Simulation summary

According to r2SCAN+rVV10, TmOCl [#166] has an electron mass (in the ab plane) of 0.87 m_e.
At the DFT (r2SCAN) level, CeAc2UO8 [#10] shows an electron mass (along c) of 4.4 m_e, an electron mass (along b) of 4.5 m_e and an electron mass (normal to the bc plane) of 5.1 m_e.
According to r2SCAN+rVV10, C11H18N4O5SZn [#2] has an electron mass (along a) of 1.2 m_e, an electron mass (at 9° from the normal to the ab plane) of 14 m_e and an electron mass (at 7° from the normal to the ac plane) of 17 m_e.
According to DFT (r2SCAN), SrSbO2Br [#63] has an electron mass (along c) of 0.53 m_e, an electron mass (along b) of 0.78 m_e and an electron mass (along a) of 0.90 m_e.